| Compound | Space group | Functional | Remark | Result |
|---|---|---|---|---|
| trigonal ordered Ba₀.₅Sr₀.₅GaSi | P3̄m1 | r2SCAN | - | bulk resistivity at room temperature 130.0 uOhm cm |
| monoclinic Ba(C₂H₂O₄)(C₂O₄)·2H₂O | C2/c | r2SCAN+rVV10 | without LO-TO splitting | highest phonon wavenumber at q = 0 (without LO–TO splitting) 3687 1/cm |